| formula | case | functional | remark | average interatomic distance in the bonds that stretch [angstrom] | k$_∥$ (Cartesian, interatomic, along the bond) [eV/Å²] |
|---|---|---|---|---|---|
| α-cristobalite SiO2(101) with 4.9 single silanols per nm² | band of the Hf-O stretch of OH bonded to Hf (one mode per cell) at the reacting site after the step O-Hf(C5H5)(NMe2)(OH)* + H2O → O-Hf(C5H5)(OH)2* + HNMe2 (earlier: HfCp(NMe2)3 binds at O-H and loses NMe2 as HNMe2, then H2O replaces the grafted group's NMe2 with OH, releasing HNMe2), 1.6 nm² cell | r²SCAN+rVV10 | the product may have lower forms | 1.980 | 17.9 |